We ran r²SCAN+U on ScWO4 [Cmmm] and found that its sizes of spin moments (with spin-orbit coupling, W) is 0.44 μB.
When Ta4CoP [P4/mcc] is calculated with PBEsol with spin–orbit coupling, the superconducting temperature at other mu star (0.10) is 0.00 K and the superconducting temperature at other mu star (0.16) is 0.00 K.